{"compound": "La4PdZn", "space_group": "P4/mcc", "system": "(101) slab, 9.3 Å film", "method": "PBEsol", "near-Fermi-level density of states (DOS, window half-width ≈ 0.2 eV) [states/eV per atom]": 1.360}
{"compound": "Ag2CdSiS2Se2", "space_group": "Fmm2", "system": "(110) surface, 8.5 Å film", "method": "HSE06", "calculated band gap [eV]": 1.07}